Computed values

When ScI₂Cl (C2/m) is calculated with r²SCAN+rVV10, the hole density-of-states effective mass is 0.96 m₀, the effective valence band density of states (300 K) is 2.4e+19 cm⁻³ and the VB1–VB2 splitting is 0.45 eV. We ran r²SCAN+rVV10 on MgHF₃ (P2₁/m) and found that its hole density-of-states effective mass is 8.8 m₀, its effective valence band density of states (300 K) is 6.5e+20 cm⁻³ and its VB1–VB2 splitting is 0.35 eV.